Formula; Space group; Case; Method; Result
Ba2ZrTiO6; P4/mmm; [001] axis strained uniaxially by +0.8%; GGA-PBE; "strain energy 0.617 meV per atom; stress along the uniaxial loading direction (positive for tension) 1.834 GPa"
ScTaO4 (scandium tantalate); P-4m2; -; HSE06; calculated direct gap E_g,dir 4.287 eV